When the reaction [C6H5O]* + MoO2Cl2 → Cl* + [C6H5O]MoO2Cl at a full inhibitor layer of phenol (bound by phenol + OH* → C6H5O* + H2O; 3.6 per nm²), less one molecule per cell, on amorphous Al2O3 with 7.2 OH/nm² (1.11 nm² supercell) is calculated with r2SCAN+rVV10 (remark: not checked against measurements; one patch of a glass that a learned potential made; the slab has a lower form), the ΔE_rxn (separated reactants → adsorbed products) is -0.64 eV and the energy of the separated products relative to the separated reactants is 0.56 eV. We ran B2GP-PLYP-D3(BJ)//ωB97X-D3(BJ) on the gas-phase dissociative electron attachment e⁻ + RuCpCl → RuCl⁻ + Cp (remark: not checked against measurements) and found that its thermodynamic threshold energy at 0 K is 3.37 eV. We ran r2SCAN ΔSCF on the Cu_i–Ge_Si pair in diamond cubic Si (charge +1, atom: Si with 3 Si at 2.35 to 2.39 Å, 1 Cu at 2.44 Å and 1 Ge at 2.44 Å, 2.4 Å from the defect) (remark: such values missed their lab check; one k-point can split like atoms by about 0.3 eV; the frozen core may make Si's shifts 10 to 20% too large) and found that its Si 2p binding energy shift with respect to the pristine bulk is 0.52 eV, its Si 2p BE shift due to initial-state effects, relative to the perfect lattice is 0.58 eV and its core-hole screening component of the silicon 2p XPS chemical shift vs. the defect-free crystal is -0.06 eV. When the gas-phase ion-pair dissociation e⁻ + NH2I → NH2⁺ + I⁻ + e⁻ is calculated with CCSD(T)//ωB97X-D3(BJ) (remark: not checked against measurements), the thermodynamic threshold energy at 0 K is 9.98 eV. We ran one-shot HSE06 on r2SCAN+rVV10 orbitals and geometries on an unsupported 8-cation-layer HfO2 (112) slab cleaved from the tetragonal P42/nmc phase (indexing cell 3.6 Å × 3.6 Å × 5.2 Å, NH3 uptake of 1 per 36 Å² per side) (remark: not checked against measurements; it may have no barrier to the lower form; sensitive to the arrangement of H; only metastable; the k-mesh can miss a band edge) and found that its two-surface average ionization energy (IE) is 6.67 eV, its χ (mean of both faces) is 1.77 eV and its computed bandgap (counting any surface states) is 4.89 eV. When monoclinic (P21/c) HfO2 with Al on 12.5% of cation sites and F on 6.25% of anion sites (zero stress, one Hf28Al4O60F4 special quasirandom structure (SQS)) is calculated with r2SCAN+rVV10, the density (ρ) is 9.409 g cm⁻³ and the ω_eff of the polar phonons is 340 1/cm. When 2-atom Ni cluster on α-SiO2(101) (cristobalite) with a surface F density of 4.9 nm⁻² (lowest-energy isomer identified, without surface reaction) is calculated with rev-vdW-DF2 (remark: the same calculation in r2SCAN+rVV10 missed its lab check; an atom lies within the surface; includes the cost of raising sunken adatoms to the surface; rests on an intact structure that is metastable against reacting with the surface; the flat form isn't level), the Eb/n relative to isolated adatoms (positive = attractive) is 0.46 eV and the detachment energy of one atom to an isolated adatom is 0.92 eV. When the reaction [C6H13S]* + Ru(tmm)(CO)3 → [C6H13S]Ru(tmm)(CO)2* + CO (Ru(tmm)(CO)3 = tricarbonyl(trimethylenemethane)ruthenium) at a full inhibitor layer of hexanethiol (bound by HexSH → C6H13S* + ½ H2; 6.1 per nm²) on clean Cu(111) (10 Pa gas pressure, 1.48 nm² cell) is calculated with transition-state theory on rev-vdW-DF2//r2SCAN+rVV10 (remark: not checked against measurements; a structure isn't fully relaxed; from a constrained structure, not a true saddle; its electronic state is in doubt; with estimated vibrations), the log10 k_fwd (k_fwd in s⁻¹, adsorbed reactant) at 250 °C is -78.7. When the decomposition of surface-bound NH3 to surface-bound NH2 and H on Mo(110) with 5.3 coadsorbed Cl atoms per nm² (surface cell area 1.12 nm²) is calculated with harmonic transition-state theory on RPBE//rev-vdW-DF2 (remark: the layer rearranges into a higher form than its reference, and a lower one may exist; any barrier to entering the layer is left out), the decadic logarithm of the reactive sticking coefficient at 300 °C in the absence of blocking by the layer is -9.3. When the gas-phase electron-impact dissociative ionization SnFCl + e⁻ → Cl⁺ + SnF + 2e⁻ is calculated with CCSD(T)//ωB97X-D3(BJ) (remark: not checked against measurements), the thermodynamic threshold energy at 0 K is 16.92 eV. We ran PBE0-D3(BJ)//ωB97X-D3(BJ) on the product complex of the gas-phase ligand exchange Nb((CH3)3CN)(N(CH3)2)3 + AlH3 → NbH((CH3)3CN)(N(CH3)2)2 + AlH2(N(CH3)2) (singlet spin state) (remark: not checked against measurements) and found that its relative enthalpy at 298 K (vs. separated reactants) is -188.2 kJ mol⁻¹. We ran transition-state theory on r2SCAN+rVV10 on the reaction HfCp(NMe2)3 → C11H22HfN3* + H* (by C-H scission; HfCp(NMe2)3 = (cyclopentadienyl)tris(dimethylamido)hafnium) at a full inhibitor layer of hexanethiol (bound by HexSH → C6H13S* + ½ H2; 6.1 per nm²), less one molecule per cell, on clean W(110) (10 Pa gas pressure, 1.48 nm² cell) (remark: not checked against measurements; from a constrained structure, not a true saddle; the inhibitors move aside, over an unknown barrier; the reference layer relaxed to a lower form; with estimated vibrations) and found that its Ea(from adsorbed state, 250 °C) in the Arrhenius rate law is 5.45 eV, its log10 of the attempt frequency for reaction from the adsorbed state in s⁻¹ at 250 °C is 8.2, its log10 k_fwd (k_fwd in s⁻¹, adsorbed reactant) at 250 °C is -44.3 and its log10 of the reactive sticking probability at 250 °C is -57.1. When the formation of Al(N(CH3)2)* and F* from Al(N(CH3)2)F* on the IrAl(110) surface terminated by aluminum and iridium is calculated with rev-vdW-DF2 (remark: this method missed its lab check), the activation energy (Ea) relative to the adsorbed reactant state is 1.29 eV. When a Ga atom (bonded to 4 O; 3.50 Å from the defect) at an O vacancy (charge +2; the missing O was bonded to 1 In and 2 Ga; nearest metals Ga at 2.2 Å, In at 2.6 Å, Ga at 3.0 Å, Zn at 3.4 Å and In at 3.5 Å) in amorphous In-Ga-Zn-O (In:Ga:Zn = 1:3:2) is calculated with r²SCAN (remark: such values missed their lab check; a learned potential made the glass; includes a lasting rearrangement of the glass), the nuclear quadrupole coupling constant C_Q of ⁷¹Ga is 14.9 MHz and the EFG asymmetry parameter η is 0.58. We ran PBEsol (partly with r2SCAN force constants) + T-matrix on N_i in zinc-blende GaAs (charge state -1) (remark: not checked against measurements; the defect's scattering is probably a little low; a weak resonance can come from the cell's size; from a small supercell, whose images affect the defect strongly; rough, as it relaxed to another structure than r2SCAN's; that move may be an artifact of one k-point; rough, as its distortion may be an artifact of one k-point) and found that its frequency of resonant phonon scattering is 1.4 THz. We ran ωB97X-D3(BJ) on gaseous InOBr⁺ (doublet, rearranged, cation of: bromooxoindium) and found that its harmonic normal-mode frequency no. 2 of 4 counted from the lowest is 43 1/cm, its harmonic normal-mode frequency no. 3 of 4 counted from the lowest is 101 1/cm and its harmonic normal-mode frequency no. 4 of 4 counted from the lowest is 866 1/cm. We ran LAK ΔSCF on r2SCAN geometries on a Ga atom (with a share of the trapped electrons; neighbours O at 1.86, 1.91 and 1.93 Å; nearest metal In at 2.80 Å; 1.83 Å from the defect) at an O vacancy holding one H (charge -1; as H on metal; the missing O was bonded to 1 In, 1 Ga and 1 Zn; nearest metals In at 1.7 Å, Ga at 1.8 Å, Zn at 2.1 Å, Zn at 2.8 Å and Ga at 3.1 Å) in melt-quenched amorphous InGaZnO4 (quench rate 3 K/ps) (remark: not checked against measurements; a learned potential made the glass; metals trap two of the electrons, and in HSE06 such forms are almost never as stable as charge +1; without the cell's charged background, about 0.2 eV higher per unit of positive charge) and found that its Ga 2p XPS binding energy shift vs. the mean over Ga atoms in the defect-free film is -0.37 eV. When the reaction Si-C + HBr → Si-Br + H-C of one molecule with one Si-C bond in amorphous hydrogenated silicon carbonitride (a-SiCN:H) containing 39 at.% hydrogen (Si36N22C28H54 model) (at one 1.89 Å bond picked for a low transition state, with the attacked Si bonded to 1 H, 2 N and 1 C, and the leaving C to 1 H and 3 Si at angles of 99°, 112° and 124° to the bond) is calculated with rev-vdW-DF2 on r2SCAN+rVV10 geometries (remark: barely checked against measurements; the glass is a bond-switching model; probably about 0.2 eV too low, to judge by coupled cluster on molecules; the highest of 2 saddles), the TS energy (relative to the isolated molecule and bare glass) is 0.48 eV and the transition-state energy above the molecule's lowest state beside the bond is 0.98 eV. When the reaction SiH2(g) + Cl* → SiH2Cl* (insertion in a surface bond) at a surface Ge atom next to Si on Si(001)-2x1:Cl (2.36 nm² surface cell) is calculated with RPBE//r2SCAN+rVV10 (remark: not checked against measurements; a higher saddle may lie on the way; a lower path may exist), the forward reaction barrier from the adsorbed state is 0.99 eV and the Ea,rev is 2.48 eV. We ran rev-vdW-DF2 on hfac adsorbed on Ru(0001) (hfac: hexafluoroacetylacetonate) and found that its minimum bond length from adsorbed-species oxygen to surface ruthenium is 2.15 Å, its minimum bond length from adsorbed-species carbon to surface ruthenium is 2.13 Å, its internal O-C bond length of the adsorbate is 1.39 Å, its longest C–C bond in the adsorbed species is 1.53 Å and its length of the longest C-F bond within the adsorbed species is 1.37 Å. We ran r2SCAN ΔSCF on an In atom (with a share of the trapped electrons; neighbours O at 2.21, 2.22, 2.24, 2.40 and 2.46 Å; nearest metal Zn at 3.02 Å; 2.93 Å from the defect) at interstitial H (charge -1; as a hydroxyl; nearest metals In at 2.6 Å, Zn at 2.6 Å, In at 2.6 Å, Zn at 2.7 Å and In at 2.9 Å) in amorphous In-Zn oxide (In:Zn = 1:1) (remark: not checked against measurements; a learned potential made the glass; it may ionize in a larger cell; metals trap two of the electrons, and in HSE06 such forms are almost never as stable as charge +1; without the cell's charged background, about 0.2 eV higher per unit of positive charge) and found that its In 3d XPS binding energy shift vs. the mean over In atoms in the defect-free film is -0.21 eV. When gaseous ZnEt(OEt) (name: ethoxo(ethyl)zinc) is calculated with binary-encounter-Bethe (BEB) theory on Hartree-Fock orbitals with an ωB97M-V threshold (remark: not checked against measurements), the total ionization cross section at an incident electron energy of 10 eV is 0.121 Å², the total ionization cross section at an incident electron energy of 12 eV is 0.571 Å², the total ionization cross section at an incident electron energy of 15 eV is 1.76 Å², the total ionization cross section at an incident electron energy of 20 eV is 4.85 Å², the total ionization cross section at an incident electron energy of 30 eV is 9.61 Å² and the total ionization cross section at an incident electron energy of 50 eV is 13.9 Å². We ran r²SCAN on an O atom (bonded to 3 Ga; to 4 Ga without the defect; 2.27 Å from the defect) at an O vacancy holding one H (charge +1; as H on metal; the missing O was bonded to 3 Ga; nearest metals Ga at 2.0 Å, Ga at 2.4 Å, Ga at 2.5 Å, Ga at 3.1 Å and Zn at 3.5 Å) in gallium zinc oxide (amorphous, 5 Ga per 1 Zn) (remark: not checked against measurements; a learned potential made the glass; without the cell's charged background, about 0.2 eV higher per unit of positive charge; with the core hole its sign may differ) and found that its initial-state O 1s core-level shift (CLS) from the mean O binding energy in the defect-free film is 0.18 eV and its O 1s BE shift (initial state only, same atom, defective minus pristine) is -0.09 eV. When C_O in W(001)/o-Hf0.5Zr0.5O2/W(001) (at interface 1, in the electrode monolayer next to the oxide, with 2 Hf–defect and 1 W–defect bonds, 7.5×10¹³ cm⁻²) is calculated with GGA-PBEsol (remark: one site in one model; the defect moves or rebonds away from this site), the Bader charge of the C atom is -1.65 e.